Crystal, Symmetry, Case, Functional, Result
lithium thioantimonite (Li3SbS3), R-3, "Si substituting for Sb, 1 in 4", PBEsol, net spin magnetic moment per cell 1.001 μ_B; maximum local spin moment 0.247 μ_B
O'3-sodium nickelate, C2/m, "(100) face, 5.0 Å film", HSE03, calculated bandgap 1.04 eV
CoNiCu, P3m1, "(11-20) face, 3.7 Å film", PBEsol, average nearest-neighbor distance 2.336 angstrom; distance between the top and bottom atomic planes of the slab 2.451 angstrom; minimum nearest-neighbour distance 2.170 angstrom
SnCuO2, P4mm, -, PBE+D3(BJ)+U, density of states within about 0.2 eV of the Fermi energy 0.489 states/eV per atom